A-lanthanum sesquioxide, (N<sub>O</sub>–N<sub>O</sub>) defect complex, charge +3, spin 1/2, on the O site with 4 La at a mean 2.39 Å and the O site with 4 La at a mean 2.39 Å, about Ci symmetry, nucleus: La with 6 O at 2.35 to 3.04 Å and 2 N at 2.58 to 2.61 Å, 2.58 Å from the atom with the most spin, mean of 2 alike by PBEsol on HSE06 geometries (remark: the isotropic part lacks core polarization) -> A<sub>iso</sub>(¹³⁹La) -30.0 MHz, lanthanum-139 axial hyperfine parameter b (with A∥ = a + 2b) 8.76 MHz